Simulation summary

At the DFT (r2SCAN) level, the (111) surface of cubic NiP2 (space group Pa-3) (ending in 3 P over P) shows a workfunction of 5.10 eV.
According to r2SCAN+rVV10, a random alloy of Hf0.857W0.143Se2 (space group P-3m1) has an average Hf–Se bond length of 2.66 angstrom and an average W–Se bond length of 2.61 angstrom.
According to DFT (r2SCAN), Mg11 Pd1 Y1(001) surface (space group C2/m, No. 12) (outermost layer YMg₂, subsurface 2 Mg) has a workfunction of 3.49 eV.
At the r2SCAN+rVV10 level, C₁₁H₁₈CdO₁₀(010) surface (space group P-1, No. 2) (outermost layer 4 H (out of H₄O), subsurface H, CHO, O (out of H₄O) and H, from the bulk band edges) shows a conduction band minimum below the vacuum level of 1.55 eV.
At the DFT (r2SCAN) level, the (110) surface of indium vanadate (InVO₄) (space group Cmcm, No. 63) (outermost layer half a plane of In, subsurface O) shows a filled surface-state position with respect to the VB maximum of 0.41 eV and a directionally averaged tensile surface stress of -1.5 N/m.
At the DFT (r2SCAN) level, ordered ZnTe₀.₂Se₀.₈ (space group I-4m2, No. 119) shows a formation energy per atom of -0.78 eV atom⁻¹.
At the DFT (r2SCAN) level, Ag1 Al1 Cd2 S4(110) surface (space group I-42m, No. 121) (outermost layer S, subsurface 2 Cd, from the bulk band edges) shows a conduction band minimum below the vacuum level of 4.42 eV.
According to DFT (r2SCAN), Ho1 Mg1 Sn1(101) surface (space group I4/mmm, No. 139) (outermost layer Mg, subsurface Ho and, on the other side, outermost layer Ho, subsurface Sn) has a surface energy averaged over both terminations of 1.35 J/m2 and a mean tensile surface stress averaged over in-plane directions of 0.3 N/m.
At the hybrid DFT (HSE06) level, In on Ga's site next to S on As's site in zinc-blende GaAs (space group F-43m) shows an association energy (> 0 is attractive) for (In_{Ga}-S_{As})• formed from In_{Ga}× + S_{As}• of 0.14 eV.
At the hybrid DFT (HSE06) level, Zr on La's site in Ca2LaNbO6 (space group R3) (remark: further charges may be stable) shows a (+/0) charge transition level above the VBM of 4.47 eV and a donor ionization energy (+/0) of 0.85 eV.
According to r2SCAN+rVV10, ordered Mg₀.₂₅Cd₀.₇₅Te(010) surface (space group Amm2, No. 38) (outermost layer MgCdTe₂, subsurface Cd₂Te₂ and, on the other side, outermost layer Cd₂Te₂, subsurface MgCdTe₂) has a surface energy averaged over both terminations of 0.40 J/m2 and a mean tensile surface stress averaged over in-plane directions of 0.3 N/m.
At the DFT (r2SCAN) level, Cr3 Sc2 Si4(110) surface (space group P4₁2₁2, No. 92) (outermost layer Sc₄CrSi₄, subsurface 2 Si) shows a surface energy γ of 1.73 J/m2.
According to hybrid DFT (HSE06), Al1 Cu2 In1 S3 Se1(10-1) surface (space group P1, No. 1) (outermost layer S, subsurface In, S and Al, from the bulk band edges) has a conduction band minimum below the vacuum level of 4.13 eV.
According to DFT (r2SCAN), the (101) surface of CdGeN2 (space group I-42d) (ending in half a plane of N over Cd) has a filled surface-state position with respect to the VB maximum of 0.28 eV and a directionally averaged tensile surface stress of -0.1 N/m.
According to DD-RSH-CAM, Li replacing Mg (Li_{Mg}) in lithium niobate-type magnesium titanate has a (3+/2+) charge transition level above the VBM of 1.64 eV, a (3+/2+) charge transition level below the CBM of 4.82 eV, an acceptor ionization energy (0/-) of 1.86 eV and a (0/-) charge transition level below the CBM of 4.59 eV.
According to DFT (r2SCAN), an isolated La impurity in cubic titanium trialuminide (remark: it replaces Ti; with a chemical potential of -1.63 eV for the replaced atom) has a heat of solution ΔH_sol from the pure element of -0.28 eV.
According to r2SCAN with HSE06 band edges, a Ga vacancy (V_{Ga}) in ordered Ga₀.₅Al₁.₅O₃ (space group P-1, No. 2) (remark: further charges may be stable) has a no. of unpaired e⁻ (charge -3) of 0.00.
According to hybrid DFT (HSE06), a lattice vacancy adjacent to substitutional Te (V_{Si}–Te_{Si}) in silicon (Si) (remark: at or just beyond a band edge in HSE06) has a (2+/+) charge transition level above the VBM of -0.03 eV and a (2+/+) charge transition level below the CBM of 1.17 eV.
According to r2SCAN+rVV10, Bi3 O2 S3 (space group I4/mmm, No. 139) has a distance between nearest sulfur atoms of 2.07 angstrom, a nearest-neighbour bond length d(Bi–O) of 2.34 angstrom and a nearest-neighbour bond length d(Bi–S) of 2.50 angstrom.
At the DFT (r2SCAN) level, an isolated Sb impurity in As1 Er1 Pd1 (space group Pnma, No. 62) (remark: it replaces As) shows a dissolution energy at saturation of 0.64 eV and a solute misfit volume of 8.7 Å³ per solute atom.
According to r2SCAN with HSE06 band edges, a Pt antisite on the Ba site (Pt_{Ba}) in Ba2 O6 Pt1 Zr1 (space group Fm-3m, No. 225) (at the chemical potential limit most favorable to the defect) (remark: further charges may be stable) has a formation energy with the Fermi level at midgap of 3.23 eV.
According to DFT (r2SCAN), Ru interstitial migration in aluminum arsenide (AlAs) (neutral, unpaired electrons: 2) has a migration energy for three-dimensional diffusion of 1.48 eV.
According to r2SCAN+rVV10, ordered ZnTe₀.₅Se₀.₅(110) surface (space group I-42d, No. 122) (outermost layer Zn, subsurface TeSe, from the bulk band edges) has a conduction band minimum below the vacuum level of 3.84 eV.
At the r2SCAN+rVV10 level, Br1 I3 Pb3 S1(10-1) surface (space group P2₁/m, No. 11) (outermost layer I (out of PbIBr), subsurface PbBr (out of PbIBr) and Pb) shows a shift of the outer I atoms toward the vacuum, relative to the slab midplane of 0.11 angstrom.
At the hybrid DFT (HSE06) level, P replacing Si adjacent to F replacing O (P_{Si}–F_{O}) in hafnium silicate (HfSiO₄) (space group I4₁/amd, No. 141) (remark: the host may rearrange around F_O(-1); some electrons of P_Si(-3) may be the host's own) shows an association energy (> 0 is attractive) for (F_{O}-P_{Si})′′′′ formed from F_{O}′ + P_{Si}′′′ of 1.53 eV.
According to DD-RSH-CAM, In replacing Zn (In_{Zn}) in 15R-zinc sulfide (on the 3a site, fractional coordinates 0, 0, 0.4) (remark: further charges may be stable) has a (+/-) charge transition level above the VBM of 3.68 eV and a (+/-) charge transition level below the CBM of 0.46 eV.
At the DFT (r2SCAN) level, Ge1 Pt3(001) surface (space group C2/m, No. 12) (outermost layer half a plane of Pt, subsurface Ge) shows a surface energy γ of 1.72 J/m2.
At the DFT (r2SCAN) level, the (100) surface of GdAlO3 perovskite (space group Pnma) (ending in 2 O over Gd, Al2O2, Gd, 2 O, 2 O, Gd and Al2O) shows a Gd magnetic moment (topmost sites, within atomic spheres) of 6.83 Bohr magnetons.
According to r2SCAN+rVV10 with HSE06 band edges, a Sr vacancy (V_{Sr}) in Ga1 P1 Si1 Sr2 (space group P2₁/m, No. 11) (Wyck. 2e, frac. coords 0.18 0.25 0.4, defect's lowest-energy growth limit) (remark: further charges may be stable) has a formation energy with the Fermi level at midgap of 2.96 eV.
At the r2SCAN+rVV10 level, In1 Se2(11-2) surface (space group C2/m, No. 12) (outermost layer 2 Se, subsurface In, from the bulk band edges) shows an ionisation energy of 5.74 eV.
At the DFT (r2SCAN) level, NiAs-type nickel antimonide(10-10) surface (outermost layer Sb, subsurface 2 Ni) shows a directionally averaged tensile surface stress of 0.6 N/m.
According to hybrid DFT (HSE06), Ba1 Be1 F1 O4 P1(010) surface (space group Cc, No. 9) (outermost layer O, subsurface O, from the bulk band edges) has an ionisation energy of 8.50 eV.